DFT results

MgHg2Te3 [P-3m1] was studied in PET-OMAD-S (machine-learned potential), where its average volume per atom equals 27 A^3/atom. Within DFT (PBEsol), ScFe2Ga4 [I4/mmm, No. 139] (pressurized to 8 GPa) is found to have a DOS within ~0.2 eV of EF of 0.594 states/eV per atom, a spin polarisation near the Fermi level of -3.20 %, a maximum site-projected spin moment of 1.611 μ_B, a magnetocrystalline anisotropy per atom (positive favours an easy axis over an easy plane) of -0.098 meV/atom, a magnetocrystalline anisotropy energy density (positive for an easy axis) of -1.177 MJ/m³ and an element-resolved orbital moment for the most magnetic element of 0.036 μ_B. Within DFT (r2SCAN), Hf3Zr6Ti3Fe2Se4 [P31m] (at 3 GPa) is found to have a relative change in volume ΔV/V0 of -2.174 %. Within PET-OMat-S+D3(BJ) (machine-learned potential), CI2Se4 [Pna21] (remark: doubtful: it relaxed to a cell whose proportions differ from the given one's by over 8%) is found to have an average volume per atom of 29 A^3/atom.